Computed values

Hg$_{2}$TeSe (P$\bar{4}$m2, No. 115) was studied in LAK, where its energy of mixing ΔE$_{mix}$ (reference states: HgSe and HgTe, both in space group F$\bar{4}$3m) equals 9.943 meV per atom.